Calculated properties

Crystal; Space group; Case; Functional; Remark; Result; experimental value
HoS; Fm-3m; -; revPBE; -; "D(E) averaged from about 0.2 eV below to about 0.2 eV above E_F 2.071 states/eV per atom; average electron speed at the Fermi level 1.209 10⁵ m/s; spin polarization ratio near the Fermi energy -86.65 %; highest spin moment of any atom 3.459 Bohr magnetons"; -
Fe2TeSe; R-3m; (11-20) surface, 5.5 Å film; RPBE; doubtful: it includes the strain energy of another functional's geometry; surface energy σ 0.50 J m-2; -
Al2TeSe; -; As substituting for Te (site 3 of 3) in a sheet, 16.7% As; DFT (PBEsol); -; electron affinity χ 5.17 eV; -
hcp cobalt metal(0001) surface; No. 194; 6.0 Å film; DFT (PBE); -; net magnetization 1.73 Bohr magnetons per atom; -
rhombohedral Cd2SnSiO6; No. 146; -; DFT (PBE); -; "ρ_calc 6.543 g/cm3; average distance from each atom to its closest neighbor 1.937 Å; lattice constant a 5.474 Å; unit-cell edge length c 13.72 Å; Sn–neighbour distance averaged over the 6 closest atoms 2.134 Å; Si–neighbour distance averaged over the 6 closest atoms 1.842 Å"; -
magnesium monoxide; -; -; DFT-LDA; -; "calculated max. energy gap near E_F 4.696 eV; calculated gap between the highest occupied and lowest unoccupied levels 4.696 eV"; band gap = 7.7 eV (direct, optical)
monoclinic In5GaSe6; No. 8; 2D form, 2 layers; PBE+D3(BJ); -; "average distance from each atom to its closest neighbor 2.612 Å; out-of-plane distance between the outermost atoms 13.76 Å; average spacing between adjacent layers 8.282 Å"; -
cinnabar cadmium(II) telluride(10-10) surface; No. 152; 13.1 Å film; MACE-MPA-0 (machine-learned potential); -; surface energy σ 0.33 J m-2; -